First-principles data

At the r²SCAN+rVV10 level, a surface Ru atom (bonded to 9 Ru, and to Cl of the adsorbate; level with the adsorbate-free surface's top heavy atom; one of 6 alike) beside reacted Cl2 (split into 2 × Cl (on Ru)) on clean (0001) surface of ruthenium (surface coverage 0.99 nm⁻²) (remark: other products may be lower) shows a minimum bond distance r_min(Ru–Ru) of 2.58 angstrom, a longest Ru–Ru bond length of 2.74 angstrom and a Ru–Cl bond length to the adsorbate of 2.47 angstrom.